{"formula": "Mo2Zr2S5Te3", "sg": "P3m1", "xc": "r2SCAN+rVV10", "volume [A^3/atom]": 22.8}
{"formula": "Zr2NiSi3", "sg": "P63/mmc", "xc": "HISS", "volume [A^3/atom]": 14.4}